DFT results

Si substituting for Ti (site 1 of 2) in γ-Ti3O5 (space group C2/c) (1 in 12) was studied in r2SCAN, where its substitution energy equals 2.4 eV.